{"compound": "the gas-phase ligand exchange Mo((CH3)3CN)2(N(CH3)2)2 + SiH2Cl2 → MoH((CH3)3CN)2(N(CH3)2) + SiHCl2N(CH3)2", "method": "ωB97M-V//ωB97X-D3(BJ)", "remark": "not checked against measurements", "enthalpy change from reactants to products at 298 K [kJ/mol]": -29.9, "Gibbs free energy of reaction at 100 °C and 1 bar [kJ/mol]": -34.4, "Gibbs free energy of reaction at 200 °C and 1 bar [kJ/mol]": -36.1, "Gibbs free energy of reaction at 300 °C and 1 bar [kJ/mol]": -37.9, "Gibbs free energy of reaction at 400 °C and 1 bar [kJ/mol]": -39.8}
{"compound": "freestanding (011)-oriented ZrO2 thin film 8 cation layers thick, cut from the ferroelectric orthorhombic Pca2_1 phase", "system": "polar axis: c, adsorbed HCl: 3 per face, cell area: 38 Å²", "method": "one-shot HSE06 on r²SCAN+rVV10 orbitals and geometries", "remark": "not checked against measurements; includes the effect of the field from its faces' net charge; it may have no barrier to the lower form; only metastable", "surface excess energy per unit area relative to the parent crystal and gaseous HCl at 0 K, averaged over both sides [J/m2]": -0.023, "formation energy relative to monoclinic P21/c bulk and gas-phase HCl at 0 K [meV per cation]": 55.5}
{"compound": "GaF3(01-12) with one added GaF3 unit", "system": "reaction Ga* + 3 F* + 3 SiI4(g) → GaI3(g) + 3 SiFI3(g) at the added Ga atom (originally bonded to 6 F), 2.01 nm² cell", "method": "HSE06-D3(BJ)//r²SCAN+rVV10", "remark": "r2SCAN+rVV10 missed its lab check on which materials etch", "energy of the overall reaction per atom removed [eV]": -0.69}
{"compound": "cubic Y2O3", "space_group": "Ia-3", "system": "interstitial O, net spin 1 μB at charge +1 and 0 μB at charge 0", "method": "DD-r²SCAN + one-dimensional multiphonon theory with HSE06 coupling", "remark": "the host also self-traps holes; from an extrapolated curve; near or past the s-wave limit, so it only shows fast capture; such values missed their lab check badly, and real capture can be far faster", "direct NMP hole capture cross section, 300 K, charge state 0 [cm²]": 1.5e-14}
{"compound": "a-In–Ga–Zn–O with cation ratio In:Ga:Zn = 1:3:2", "system": "mean spectrum of 8 random O atoms, non-defective cell, melt-quench realization 5, spectrum broadened by 1 eV, photon energies calibrated using the experimental ZnO peak", "method": "r²SCAN with a full core hole", "remark": "not checked against measurements; a learned potential made the glass", "O K-edge XAS peak cross-section (1st of 2 peaks) [Mb]": 1.08, "peak absorption cross section at the oxygen K edge (2nd peak out of 2) [Mb]": 0.87}
{"compound": "clean Ge-terminated Si(001)-(2×1)", "system": "neutral N atom on Si's site, 2.36 nm² simulation cell", "method": "r²SCAN+rVV10", "remark": "includes a rearrangement of the surface", "⟨d(N–host)⟩ for N in atomic layer 2 [Å]": 2.02, "mean N–host bond length at a layer-3 site between the dimer rows [Å]": 1.83, "mean nitrogen–host bond length in the third atomic layer under a dimer row [Å]": 1.96, "⟨d(N–host)⟩, layer 4, between dimer rows [Å]": 1.83, "mean host–N bond length for substitutional N in the fourth atomic layer under a dimer row [Å]": 1.82, "average bond length between a N atom in the sixth atomic layer and its host neighbors [Å]": 1.84}
{"compound": "a-In–Ga–Zn–O with cation ratio In:Ga:Zn = 2:1:3", "system": "O atom (bonded to 2 Ga and 2 Zn; 2.02 Å from the defect) at an O vacancy (charge +2; the missing O was bonded to 2 Ga and 2 Zn; nearest metals Ga at 1.9 Å, Zn at 2.4 Å, Ga at 2.4 Å, Zn at 2.5 Å and Zn at 3.6 Å)", "method": "r2SCAN", "remark": "not checked against measurements; a learned potential made the glass; includes a lasting rearrangement of the glass; without the cell's charged background, about 0.2 eV higher per unit of positive charge; with the core hole its sign may differ", "initial-state O 1s core-level shift (CLS) from the mean O binding energy in the defect-free film [eV]": 0.55, "initial-state O 1s core-level binding energy shift relative to the same atom in the defect-free structure [eV]": 0.51}
{"compound": "GaN", "system": "(Be(Ga)–Mn(Ga)) defect complex, charge -1, spin 2, about Cs symmetry, nucleus: Mn with 4 N at 1.92 to 2.04 Å, part of the defect and with the most spin", "method": "PBEsol on HSE06 geometries", "remark": "transition-metal guests' couplings missed their lab check; the orbital term is left out, and may be large", "isotropic part of the manganese-55 hyperfine interaction [MHz]": -83.2, "⁵⁵Mn anisotropic hyperfine coupling b (A∥ = a + 2b) [MHz]": -22.6}